First-principles data

## Mn1 O6 Sb1 V1 (space group Pbcn, No. 60)
Boltzmann equation in r2SCAN+U results
remark: without scattering by spins
κ_L,max/κ_L,min (r2SCAN+U, 300 K): 2.69
smallest principal value of the r2SCAN+U lattice thermal conductivity tensor at room temperature: 4.13 W/(m·K)
average lattice thermal conductivity at room temperature from the Boltzmann transport equation with r2SCAN+U: 7.56 W/(m·K)

## Ni1 O4 W1 (space group P2/c, No. 13)
Boltzmann equation in r2SCAN+U results
remark: without scattering by spins
κ_L,max/κ_L,min (r2SCAN+U, 300 K): 1.79
smallest principal value of the r2SCAN+U lattice thermal conductivity tensor at room temperature: 6.89 W/(m·K)
average lattice thermal conductivity at room temperature from the Boltzmann transport equation with r2SCAN+U: 9.22 W/(m·K)